| formula | symmetry | system | functional | remark | result |
|---|---|---|---|---|---|
| monoclinic Cs2TaVCl12 | P2/m, monoclinic | - | LDA | doubtful: it includes the strain energy of another functional's geometry | formation enthalpy -1.6 eV atom⁻¹ |
| monoclinic MgAu2F8 | C2/m, monoclinic | free-standing 2D crystal, 1L | HSE06+D3 | - | computed Eg^dir 4.161 eV |
| tetragonal ordered Sr0.5Ca0.5O | I41/amd, tetragonal | - | r2SCAN | - | formation enthalpy -3.1 eV atom⁻¹ |
| tetragonal Mn2AlSi | I4/mmm, tetragonal | (100) surface, 5.6 Å thick film | PBEsol | - | average DOS within approximately ±0.2 eV of the Fermi level 0.724 states/eV per atom; DOS spin polarization near EF 5.46 %; highest spin magnetic moment among all atomic sites 2.836 μB |
| rhombohedral MgSn4Te5 | R-3m, rhombohedral | (11-20) surface, 4.4 Å thick film | HSE03 | - | EA 3.6 eV |
| monoclinic SrCa2V2O8 | C2/m, monoclinic | - | HSE06 | - | formation enthalpy -3.0 eV atom⁻¹ |
| In2GaBP4 | Pm | - | r2SCANh | - | computed largest gap near EF 1.016 eV; computed occupied-unoccupied gap 1.016 eV |
| tetragonal YZn2Ga2 | I4/mmm, tetragonal | (100) surface, 10.1 Å thick film | HSE06 | - | vacuum work function 4.1 eV |